compound & space group & case & method & remark & isotropic ⁹¹Zr HFCC [MHz] \\
\hline
ordered Hf₀.₅Zr₀.₅O₂ & Pc & aluminum-lanthanum pair (AlHf–LaZr), polar orthorhombic phase, Hf and Zr in alternate (001) planes, charge -1, spin 1/2, about C1 symmetry, nucleus: Zr with 7 O at 2.06 to 2.28 Å, 2.14 Å from the atom with the most spin & r2SCAN on HSE06 geometries & this charge is never the stable one; the isotropic part is numerically unsure by about 3 MHz; the isotropic part lacks core polarization; in a test radical the isotropic part was over 25% off the all-electron value & 11.6 \\
baddeleyite (ZrO₂) & - & titanium-oxygen pair (Ti_Zr–Oᵢ), charge +1, spin 1/2, about C1 symmetry, nucleus: Zr with 8 O at 2.05 to 2.78 Å, 2.78 Å from the atom with the most spin & HSE06 & the isotropic part is numerically unsure by about 3 MHz; the isotropic part lacks core polarization & -2.74 \\
zircon (ZrSiO₄) & - & phosphorus dopant on a silicon site (PSi), charge 0, spin 1/2, about Cs symmetry, nucleus: Zr with 8 O at 2.19 to 2.33 Å, with the most spin & DD-PBE0 on HSE06 geometries & hardly checked against measurements for such a metal; this charge is never the stable one; much of the isotropic part may be the PAW potential's error; the isotropic part is numerically unsure by about 3 MHz; the orbital term is left out, and may be large; the isotropic part lacks core polarization & 182 \\
wurtzite AlN & P6₃mc & zirconium-vacancy pair (ZrAl–VAl), charge +1, spin 3/2, about Cs symmetry, nucleus: Zr with 5 N at 1.96 to 2.93 Å, part of the defect, 4.45 Å from the atom with the most spin & HSE06 & the ground state is unsure; the isotropic part is numerically unsure by about 3 MHz; the isotropic part lacks core polarization & 1.39 \\